Calculated properties

Calculations on monoclinic (P21/c) HfO2 with Yb on 12.5% of the cation sites and compensating vacancies on 3.12% of the O sites (stress-free, one quasi-random Hf28Yb4O62 cell) with r2SCAN+rVV10 yield an effective coordination number of Yb of 6.5, a mean bond length of Yb of 2.229 Å, an effective coordination number of Hf of 6.5, a mean bond length of Hf of 2.119 Å, an effective coordination number of O of 3.4 and a mean bond length of O of 2.130 Å.